Computed values

When Ca₄GeTe₄Se [I4] is calculated with PET-OMAD-S (machine-learned potential), the G_VRH is 24.52 GPa, the VRH Young's modulus is 61.00 GPa, the stiffness matrix element C11 is 92.34 GPa, the stiffness matrix element C12 is 19.99 GPa, the stiffness matrix element C13 is 11.83 GPa and the stiffness matrix element C33 is 86.18 GPa. We ran PET-OMat-S (machine-learned potential) on Ni₄Nb₃Ti [I4mm] and found that its G_VRH is 57.13 GPa, its VRH Young's modulus is 154.4 GPa, its highest zone-center phonon frequency of the computed cell is 256.2 cm⁻¹, its formation energy referenced to the P4/nmm phases of TiNi and NbNi is -20.79 meV per atom, its isotropic Poisson ratio (VRH) is 0.351 and its longitudinal sound speed in the polycrystalline material is 5.551 km/s. We ran MACE-MPA-0 (machine-learned potential) on NiCo₃Mn₄ [Fmm2] and found that its G_VRH is 91.97 GPa, its VRH Young's modulus is 203.9 GPa, its highest zone-center phonon frequency of the computed cell is 250.3 cm⁻¹, its isotropic Poisson ratio (VRH) is 0.108, its longitudinal sound speed in the polycrystalline material is 4.921 km/s and its transverse wave speed c_T in a polycrystalline solid is 3.262 km/s. When Cu₆Ag [Immm] is calculated with EAM (force field), the G_VRH is 39.68 GPa, the VRH Young's modulus is 108.4 GPa, the isotropic Poisson ratio (VRH) is 0.366, the longitudinal sound speed in the polycrystalline material is 4.535 km/s, the transverse wave speed c_T in a polycrystalline solid is 2.083 km/s and the Debye temperature from elastic wave velocities is 299.6 K. We ran PET-MAD-S 1.6+D3(BJ) (machine-learned potential) on Sr₃BaS₄ [P4/mmm] and found that its G_VRH is 33.70 GPa, its VRH Young's modulus is 83.24 GPa, its stiffness matrix element C11 is 94.80 GPa, its stiffness matrix element C12 is 43.77 GPa, its stiffness matrix element C13 is 18.32 GPa and its stiffness matrix element C33 is 120.8 GPa. We ran MACE-MPA-0 (machine-learned potential) on Ni₅Pt₃ [R3m] and found that its G_VRH is 80.97 GPa, its VRH Young's modulus is 216.4 GPa, its stiffness matrix element C11 is 369.6 GPa, its stiffness matrix element C12 is 171.6 GPa, its stiffness matrix element C13 is 147.0 GPa and its stiffness matrix element C33 is 323.1 GPa. We ran MACE-MPA-0 (machine-learned potential) on InAu₄Si [P1̄] and found that its G_VRH is 13.92 GPa, its VRH Young's modulus is 38.87 GPa, its isotropic Poisson ratio (VRH) is 0.397, its longitudinal sound speed in the polycrystalline material is 2.506 km/s, its transverse wave speed c_T in a polycrystalline solid is 1.037 km/s and its Debye temperature from elastic wave velocities is 128.9 K. When ZrMgLi₂Se₂S₂ [P2/m] is calculated with PET-MAD-S 1.6 (machine-learned potential), the G_VRH is 33.14 GPa, the VRH Young's modulus is 81.39 GPa, the highest zone-center phonon frequency of the computed cell is 363.5 cm⁻¹, the formation energy referenced to the P2/m phases of Li₂MgZrSe₄ and Li₂MgZrS₄ is 18.05 meV per atom, the isotropic Poisson ratio (VRH) is 0.228 and the longitudinal sound speed in the polycrystalline material is 4.988 km/s. When SnGeSiO₆ [P312] is calculated with PBEsol, the G_VRH is 132.3 GPa, the VRH Young's modulus is 333.7 GPa, the stiffness matrix element C11 is 441.0 GPa, the stiffness matrix element C12 is 165.2 GPa and the stiffness matrix element C13 is 141.1 GPa. We ran PET-OMat-S+D3(BJ) (machine-learned potential) on Al4Se5S [Cm] and found that its G_VRH is 21.66 GPa, its VRH Young's modulus is 54.31 GPa, its highest zone-center phonon frequency of the computed cell is 448.4 cm⁻¹, its formation energy referenced to the Cmc21 phases of Al₂S₃ and Al₂Se₃ is 8.959 meV per atom and its isotropic Poisson ratio (VRH) is 0.254. We ran SevenNet-0 (machine-learned potential) on wolframite InTaO4 [P2/c] and found that its G_VRH is 60.25 GPa, its VRH Young's modulus is 161.0 GPa, its isotropic Poisson ratio (VRH) is 0.336, its longitudinal sound speed in the polycrystalline material is 5.539 km/s, its transverse wave speed c_T in a polycrystalline solid is 2.754 km/s and its Debye temperature from elastic wave velocities is 396.1 K. We ran PET-OMat-S (machine-learned potential) on PdNi2InSb [P3m1] and found that its G_VRH is 41.87 GPa, its VRH Young's modulus is 112.4 GPa, its stiffness matrix element C11 is 180.7 GPa, its stiffness matrix element C12 is 116.6 GPa, its stiffness matrix element C13 is 73.24 GPa and its stiffness matrix element C33 is 187.9 GPa. When Nb5WMo4 [P4/mmm] is calculated with PET-OMAD-S (machine-learned potential), the G_VRH is 58.24 GPa, the VRH Young's modulus is 159.6 GPa, the stiffness matrix element C11 is 317.5 GPa, the stiffness matrix element C12 is 147.8 GPa, the stiffness matrix element C13 is 147.8 GPa and the stiffness matrix element C33 is 319.6 GPa. We ran PET-OMat-S (machine-learned potential) on CaMgLa4Se6 [P2/m] and found that its G_VRH is 28.32 GPa, its VRH Young's modulus is 72.97 GPa, its highest zone-center phonon frequency of the computed cell is 202.4 cm⁻¹, its isotropic Poisson ratio (VRH) is 0.288, its longitudinal sound speed in the polycrystalline material is 4.123 km/s and its transverse wave speed c_T in a polycrystalline solid is 2.248 km/s. When Sc8MgZn3Ga4 [Pm-3m] is calculated with PET-OMat-S (machine-learned potential), the G_VRH is 37.33 GPa, the VRH Young's modulus is 95.71 GPa, the highest zone-center phonon frequency of the computed cell is 306.7 cm⁻¹, the formation energy referenced to the Fm3̄m phases of Sc₂ZnGa and Sc₂MgGa is -0.101 meV per atom and the isotropic Poisson ratio (VRH) is 0.282. When Pt2CoPdNi12 [Fmm2] is calculated with PET-OMat-S (machine-learned potential), the G_VRH is 71.20 GPa, the VRH Young's modulus is 190.9 GPa, the highest zone-center phonon frequency of the computed cell is 267.2 cm⁻¹, the formation energy referenced to the Pmm2 phases of PtCoNi₆ and PtPdNi₆ is -2.907 meV per atom, the isotropic Poisson ratio (VRH) is 0.341 and the longitudinal sound speed in the polycrystalline material is 5.156 km/s. We ran MACE-MPA-0 (machine-learned potential) on NaGe₆ [Cmcm] and found that its G_VRH is 22.79 GPa, its VRH Young's modulus is 59.69 GPa, its highest zone-center phonon frequency of the computed cell is 240.5 cm⁻¹, its isotropic Poisson ratio (VRH) is 0.310, its longitudinal sound speed in the polycrystalline material is 4.141 km/s and its transverse wave speed c_T in a polycrystalline solid is 2.175 km/s. We ran MACE-MPA-0+D3(BJ) (machine-learned potential) on Zn₂CdBeS₄ [Cm] and found that its G_VRH is 27.74 GPa, its VRH Young's modulus is 74.22 GPa and its isotropic Poisson ratio (VRH) is 0.338. When Al₃Pt₂La₂Mg [Cm] is calculated with PET-MAD-S 1.6 (machine-learned potential), the G_VRH is 31.05 GPa, the VRH Young's modulus is 82.26 GPa, the isotropic Poisson ratio (VRH) is 0.325, the longitudinal sound speed in the polycrystalline material is 4.028 km/s, the transverse wave speed c_T in a polycrystalline solid is 2.053 km/s and the Debye temperature from elastic wave velocities is 245.2 K. We ran GFN1-xTB (tight binding) on In₇P₆As [R3m] and found that its G_VRH is 22.03 GPa, its VRH Young's modulus is 59.45 GPa, its stiffness matrix element C11 is 99.33 GPa, its stiffness matrix element C12 is 52.18 GPa, its stiffness matrix element C13 is 45.58 GPa and its stiffness matrix element C33 is 105.9 GPa. When In2Ga2PSb3 [Amm2] is calculated with PBEsol, the G_VRH is 24.97 GPa, the VRH Young's modulus is 64.37 GPa, the isotropic Poisson ratio (VRH) is 0.289, the empirically estimated Vickers hardness is 3.770 GPa, the longitudinal sound speed in the polycrystalline material is 3.930 km/s and the transverse wave speed c_T in a polycrystalline solid is 2.142 km/s. When Ga₃InSe₃S [Pm] is calculated with PET-OMat-S+D3(BJ) (machine-learned potential), the G_VRH is 17.70 GPa, the VRH Young's modulus is 44.43 GPa and the isotropic Poisson ratio (VRH) is 0.255. When NiCoFe₃ [P4mm] is calculated with EAM (force field), the G_VRH is 42.15 GPa, the VRH Young's modulus is 114.4 GPa, the stiffness matrix element C11 is 239.3 GPa, the stiffness matrix element C12 is 36.84 GPa, the stiffness matrix element C13 is 124.2 GPa and the stiffness matrix element C33 is 152.5 GPa. We ran PET-OMat-S (machine-learned potential) on AlGa₃Sc₂N₆ [Cmmm] and found that its G_VRH is 133.4 GPa, its VRH Young's modulus is 326.6 GPa, its isotropic Poisson ratio (VRH) is 0.225, its longitudinal sound speed in the polycrystalline material is 8.252 km/s, its transverse wave speed c_T in a polycrystalline solid is 4.918 km/s and its Debye temperature from elastic wave velocities is 745.1 K. When SrMg2Rh2 [P4/mbm] is calculated with PET-MAD-S 1.6 (machine-learned potential), the G_VRH is 30.85 GPa, the VRH Young's modulus is 80.92 GPa, the stiffness matrix element C11 is 128.4 GPa, the stiffness matrix element C12 is 50.30 GPa, the stiffness matrix element C13 is 45.24 GPa and the stiffness matrix element C33 is 108.8 GPa. We ran PBE0 on Cs2CaZn2S4 [C2/m] and found that its G_VRH is 18.28 GPa, its VRH Young's modulus is 45.63 GPa, its isotropic Poisson ratio (VRH) is 0.248, its longitudinal sound speed in the polycrystalline material is 3.757 km/s, its transverse wave speed c_T in a polycrystalline solid is 2.174 km/s and its Debye temperature from elastic wave velocities is 239.6 K. When Ru₃MnNbTa [I4/mmm] is calculated with MACE-MPA-0 (machine-learned potential), the G_VRH is 69.71 GPa, the VRH Young's modulus is 188.5 GPa, the highest zone-center phonon frequency of the computed cell is 244.8 cm⁻¹, the formation energy referenced to the P4/mmm phases of Ta₂MnRu₃ and Nb₂MnRu₃ is 2.456 meV per atom, the isotropic Poisson ratio (VRH) is 0.352 and the longitudinal sound speed in the polycrystalline material is 5.178 km/s. We ran PET-OMAD-S (machine-learned potential) on Ca₃La₆BC₂Sn₃ [C2/m] and found that its G_VRH is 25.56 GPa, its VRH Young's modulus is 65.87 GPa, its highest zone-center phonon frequency of the computed cell is 370.5 cm⁻¹, its formation energy referenced to the P4/mmm phases of CaLa₂CSn and CaLa₂BSn is 1.539 meV per atom, its isotropic Poisson ratio (VRH) is 0.288 and its longitudinal sound speed in the polycrystalline material is 3.937 km/s. When Zn₂Cd₃MgTe₄S₂ [Cm] is calculated with PET-OMat-S (machine-learned potential), the G_VRH is 16.30 GPa, the VRH Young's modulus is 43.24 GPa, the highest zone-center phonon frequency of the computed cell is 343.4 cm⁻¹, the formation energy referenced to the Cm phases of MgCd₃Zn₂S₆ and MgCd₃Zn₂Te₆ is 31.61 meV per atom, the isotropic Poisson ratio (VRH) is 0.327 and the longitudinal sound speed in the polycrystalline material is 3.587 km/s. When InAlAu₂Ti₂ [Amm2] is calculated with SevenNet-0 (machine-learned potential), the G_VRH is 25.69 GPa, the VRH Young's modulus is 72.67 GPa, the formation energy referenced to the P63/mmc phases of TiAuAl and TiAuIn is 14.56 meV per atom, the isotropic Poisson ratio (VRH) is 0.414, the longitudinal sound speed in the polycrystalline material is 4.200 km/s and the transverse wave speed c_T in a polycrystalline solid is 1.606 km/s. When Zn₆SiGe₂O₁₂ [P1] is calculated with rigid-ion Morse (force field), the G_VRH is 33.61 GPa, the VRH Young's modulus is 92.73 GPa, the highest zone-center phonon frequency of the computed cell is 896.5 cm⁻¹, the formation energy referenced to the R3̄ phases of Zn₂SiO₄ and Zn₂GeO₄ is 3.250 meV per atom, the isotropic Poisson ratio (VRH) is 0.380 and the longitudinal sound speed in the polycrystalline material is 6.118 km/s. When Si₅CGe₄ [I4̄] is calculated with PET-MAD-S 1.6 (machine-learned potential), the G_VRH is 65.38 GPa, the VRH Young's modulus is 159.9 GPa, the stiffness matrix element C11 is 170.4 GPa, the stiffness matrix element C12 is 52.84 GPa, the stiffness matrix element C13 is 64.27 GPa and the stiffness matrix element C33 is 161.9 GPa.